First-principles data

I$_{8}$MgPb$_{3}$ in P2/m, neutral lead vacancy (VPb) (site 2 of 2), 24-atom supercell, elemental reference states / PBE+D3(BJ) / formation energy: 3.34 eV
copper (Cu) in Fm$\bar{3}$m, neutral copper vacancy (VCu), 27-atom supercell, elemental reference states / PBE+D3(BJ) (remark: doubtful: it includes the strain energy of another functional's geometry) / formation energy: 1.33 eV [measured: Cu (fcc, Fm-3m): vacancy formation energy 1.17 eV (differential dilatometry)]
Th2SbO2I in P4mm, Te substituting for I, 1 in 4 / PBEsol (remark: doubtful) / substitution energy: 0.20 eV
BrCl$_{3}$Mg$_{2}$ in P3m1, neutral chlorine vacancy (VCl) (site 3 of 3), calculated in a cell of 24 atoms / PBE+D3(BJ) / net spin moment of the cell: 1.005 μB / largest spin moment on one atom: 0.033 μB
Mo$_{2}$S$_{3}$Se in Pm, sheet, 4 ML / rVV10 (remark: doubtful) / ionization potential: 5.86 eV
(111)-oriented fcc cobalt surface, 16.1-Å-thick slab / PBEsol / mean distance to the nearest neighbour: 2.414 Å / distance between the film's outermost nuclei: 13.92 Å / shortest distance between two atoms: 2.397 Å
rock-salt SnSe in Fm-3m, neutral Se-on-Sn antisite, 32-atom cell, Se-rich / MACE-MPA-0 (machine-learned potential) / formation energy: 1.10 eV
rock-salt AgCl in Fm-3m, (001) surface, 10.9 Å film / PW91 / ionization potential: 5.67 eV [measured: AgCl (Fm-3m): ionisation energy 6 eV (photoemission threshold)]
La$_{2}$O$_{6}$PbSn in R$\bar{3}$, neutral lanthanum vacancy (VLa), calculated in a cell of 30 atoms / PBE / mean outward shift of the defect site's first shell of neighbours: 0.407 Å / largest shift of a host atom: 0.575 Å
AlAsInP in Pmm2, silicon on the phosphorus site (SiP), 1 out of 8 / PET-OMAD-S (machine-learned potential) / substitution energy: 1.65 eV
(100)-oriented AlNaSi surface in P4/nmm, 12.3-Å-thick slab / PBEsol / work function: 3.39 eV
(10$\bar{1}$0)-oriented NiRuSi surface in P$\bar{6}$2m, 17.3-Å-thick slab / r²SCAN / work function: 4.95 eV
CaV2O6 in C2/m, (110) surface, 3.5 Å film / PBEsol / electron affinity: 4.47 eV
(100)-oriented Co$_{4}$NiPt$_{2}$ surface in C2/m, 8.5-Å-thick slab / MACE-MPA-0 (machine-learned potential) / surface energy: 2.12 J/m2
C$_{8}$Si$_{7}$Sn in Pm / r²SCAN / lattice constant a: 5.441 Å / lattice constant b: 3.136 Å / lattice constant c: 10.29 Å / β of the conventional cell: 90.03 °
Hg2SSe in P3m1 / PBE (remark: doubtful: it includes the strain energy of another functional's geometry) / formation energy: -0.16 eV/atom
(001)-oriented GeNi$_{2}$Si surface in P2$_{1}$/m, 5.7-Å-thick slab / r²SCAN / surface energy: 1.49 J/m2
(10$\bar{1}$0)-oriented GeSn surface in P$\bar{3}$m1, H-terminated 3.7 Å slab / PBEsol / distance between the film's outermost nuclei other than H: 1.267 Å / shortest distance between two atoms other than H: 2.503 Å
Fe4Ni in I4/m, (110) surface, 13.3 Å film / PBEsol / work function: 4.17 eV
(110)-oriented GeO$_{4}$Si surface in C222$_{1}$, 10.2-Å-thick slab / PBE (remark: doubtful: a label or description may not fit the structure that was computed) / electron affinity: 4.52 eV
zinc-blende SnC in F-43m / PET-MAD-S 1.6 (machine-learned potential) / formation energy: 0.73 eV/atom
IrRh$_{2}$ in P$\bar{3}$m1 / MACE-MPA-0 (machine-learned potential) / volume: 14.2 Å³/atom
titanium disulfide (TiS$_{2}$) in I$\bar{4}$2d / PBEsol / lattice constant a: 5.405 Å / lattice constant c: 9.957 Å / density: 2.558 g/cm³ / mean distance to the nearest neighbour: 2.259 Å / shortest distance between two atoms: 2.259 Å [measured: TiS2 (P-3m1): density 3.22 g/cm³ (293 K)]
(010)-oriented SbSn$_{5}$ surface in Cm, 12.1-Å-thick slab / PBE / mean distance to the nearest neighbour: 3.044 Å / distance between the film's outermost nuclei: 10.14 Å / shortest distance between two atoms: 3.008 Å
TiTaSi4 in F222 / SevenNet-l3i5 (machine-learned potential) / volume: 14.5 Å³/atom
(100)-oriented CuNi surface in C2/m, 12.1-Å-thick slab / PBEsol / density of states within about 0.2 eV of the Fermi level: 1.129 states/eV per atom / spin polarisation near the Fermi level: -49.46 % / largest spin moment on one atom: 0.349 μB
indium bismuthide (InBi) in P6$_{3}$/mmc, (11$\bar{2}$0)-oriented surface, 8.7-Å-thick slab / LDA / work function: 4.54 eV
GST124 (GeSb$_{2}$Te$_{4}$) in R3m / PBEsol / calculated band gap: 0.19 eV
(10$\bar{1}$1)-oriented rhombohedral antimony surface, 10.8-Å-thick slab / PW91 / work function: 4.47 eV [measured: Sb (R-3m): work function 4.7 eV]
InLa$_{2}$Ru$_{6}$Si$_{3}$ in Pmm2 / vdW-DF-C09 / density of states within about 0.4 eV of the Fermi level: 0.810 states/eV per atom
(100)-oriented AlGa$_{4}$P$_{5}$ surface in Imm2, 7.8-Å-thick slab / PBE+D3 / ionization potential: 5.46 eV
BaSi2 in P6/mmm / PBEsol / formation energy: -0.42 eV/atom [measured: BaSi2 (Pnma): formation enthalpy -36.6 kcal/mol (298 K)]